Calculated properties

Co in Fm-3m, no. 225, vacancy-trapped boron, ferromagnetic phase, 12 Co in the first coordination shell of B by r2SCAN on rescaled RPBE geometries (remark: not checked against measurements; this functional tends to overestimate metals' moments) -> interstitial B–vacancy binding energy without zero-point correction (positive = attractive) 1.59 eV, vacancy trapping energy of interstitial boron (ZPE from RPBE, positive if trapping is favorable) 1.69 eV
Si2Ti in Fddd, no. 70, one B atom captured by the Si monovacancy, 3 Si and 3 Ti around the boron atom by r2SCAN+rVV10 on rescaled r2SCAN geometries (remark: not checked against measurements) -> interstitial B–vacancy binding energy without zero-point correction (positive = attractive) 1.34 eV, zero-point-corrected vacancy binding energy E_bind of interstitial B (ZPE from r2SCAN, positive when binding is favorable) 1.35 eV